Computed values

r²SCAN predicts that orthorhombic Ir<sub>5</sub>NbTi<sub>6</sub> in Immm, orthorhombic has a calculated band-gap energy (incl. SOC) of 0.00 eV.
HSE predicts that PtInS in Pmn21 has a calculated band-gap energy (incl. SOC) of 0.00 eV.
r²SCAN gives La2IrPt in Amm2 a calculated band-gap energy (incl. SOC) of 0.00 eV.
HSE gives tetragonal Pt<sub>5</sub>MgTe in P4/mmm, tetragonal a calculated band-gap energy (incl. SOC) of 0.00 eV.
r²SCAN predicts that η-carbide Ni<sub>2</sub>W<sub>4</sub>C has a calculated band-gap energy (incl. SOC) of 0.00 eV.
r²SCAN predicts that orthorhombic Al<sub>3</sub>Ir<sub>2</sub>NiZr<sub>2</sub>Hf in Amm2, orthorhombic has a calculated band-gap energy (incl. SOC) of 0.00 eV.
r²SCAN predicts that hexagonal Ti<sub>10</sub>Ge<sub>3</sub>Sb<sub>3</sub> in P-62m, hexagonal has a calculated band-gap energy (incl. SOC) of 0.00 eV.
r²SCAN predicts that RhPd2Bi4 in C2/m has a calculated band-gap energy (incl. SOC) of 0.00 eV.
r²SCAN gives Mn2Co2RhPtAl2 in P-4m2 a calculated band-gap energy (incl. SOC) of 0.00 eV.
r²SCAN gives CaAu2Ga in P63/mmc a calculated band-gap energy (incl. SOC) of 0.00 eV.
r²SCAN gives tetragonal Pu<sub>3</sub>YK<sub>4</sub>O<sub>12</sub> in I4/mmm, tetragonal a calculated band-gap energy (incl. SOC) of 0.16 eV.
HSE gives tetragonal Ru<sub>2</sub>MgSb<sub>2</sub> in I4/mmm, tetragonal a calculated band-gap energy (incl. SOC) of 0.00 eV.
r²SCAN gives cubic SnHfRh<sub>2</sub> in Fm-3m, cubic a calculated band-gap energy (incl. SOC) of 0.00 eV.
r²SCAN gives orthorhombic RhHf<sub>3</sub>O in Cmcm, orthorhombic a calculated band-gap energy (incl. SOC) of 0.00 eV.
r²SCAN gives tetragonal Ga<sub>2</sub>WNb<sub>2</sub> in P4/mbm, tetragonal a calculated band-gap energy (incl. SOC) of 0.00 eV.
r²SCAN predicts that orthorhombic Au<sub>3</sub>YCa in Cmcm, orthorhombic has a calculated band-gap energy (incl. SOC) of 0.00 eV.